Calculated properties

Compound	System	Functional	Remark	Longest Co-P bond length within the adsorbate [Å]	Longest F-P bond length within the adsorbate [Å]	Co-H bond length within the adsorbate [Å]
CoH(PF3)4 on Co/Si-terminated CoSi(100) in the presence of preadsorbed CH3 (5.1 × 10¹⁴ cm⁻²)	1.56 nm² cell	rev-vdW-DF2	it may split as it lands	2.07	1.58	1.49